First-principles data

1. LaY$_{3}$V$_{4}$O$_{16}$ (C222, no. 21): r2SCAN highest polar LO phonon frequency 960 cm^-1
2. Rb$_{2}$WSe$_{4}$ (Pnma, no. 62): r2SCAN and r2SCAN+rVV10 highest polar LO phonon frequency 330 cm^-1
3. MgCdS$_{2}$ (P3m1, no. 156): r2SCAN highest polar LO phonon frequency 389 cm^-1
4. quadruple perovskite Cu3Fe4O12Tb: r2SCAN+U and PBEsol+U highest polar LO phonon frequency 610 cm^-1
5. La2Hf2O5Te2 (I4/mmm): r2SCAN and r2SCAN+rVV10 highest polar LO phonon frequency 966 cm^-1
6. Cd$_{2}$OS (Cmc2$_{1}$, no. 36): r2SCAN highest polar LO phonon frequency 512 cm^-1
7. ScO2 (C2/m): r2SCAN highest polar LO phonon frequency 672 cm^-1
8. HfCl$_{4}$ (P2/c, no. 13): r2SCAN and r2SCAN+rVV10 highest polar LO phonon frequency 399 cm^-1